Computed values

| Crystal | Symmetry | System | Method | Remark | Result |
|---|---|---|---|---|---|
| intermetallic MgCuSn | F-43m, No. 216 | DFT-r2SCAN optimised crystal structure | LAK + Boltzmann transport with a constant mean free path | the same calculation in r2SCAN missed its lab check | ordinary weak-field Hall coefficient at 295 K (negative if electron-like) 1.96 ×10⁻¹⁰ m³/C |
| zirconium platinum antimonide Zr6PtSb2 | P-62m, No. 189 | DFT-r2SCAN optimised crystal structure | PBEsol + Boltzmann transport with a constant relaxation time | the same calculation in r2SCAN missed its lab check on Hall coefficients for a constant mean free path; so anisotropic that a polycrystal's value can lie far from the mean | ordinary weak-field Hall coefficient at 295 K (negative if electron-like) (field along a) -0.376 ×10⁻¹⁰ m³/C; ordinary weak-field Hall coefficient at 295 K (negative if electron-like) (field along c) 15.3 ×10⁻¹⁰ m³/C; ordinary weak-field Hall coefficient at 295 K (negative if electron-like) (averaged over directions) 4.83 ×10⁻¹⁰ m³/C |
| Heusler ScCu2Ga | Fm-3m | r2SCAN structure | r²SCAN + spin-orbit coupling + Boltzmann transport with a constant relaxation time | the same calculation in r2SCAN missed its lab check on Hall coefficients for a constant mean free path | ordinary weak-field Hall coefficient at 295 K (negative if electron-like) 0.103 ×10⁻¹⁰ m³/C |
| intermetallic Li5In4 | P-3m1, No. 164 | DFT-r2SCAN optimised crystal structure | HSE06 + Boltzmann transport with a constant mean free path | the same calculation in r2SCAN missed its lab check | ordinary weak-field Hall coefficient at 295 K (negative if electron-like) (field along a) 5.69 ×10⁻¹⁰ m³/C; ordinary weak-field Hall coefficient at 295 K (negative if electron-like) (field along c) 11.9 ×10⁻¹⁰ m³/C; ordinary weak-field Hall coefficient at 295 K (negative if electron-like) (averaged over directions) 7.76 ×10⁻¹⁰ m³/C |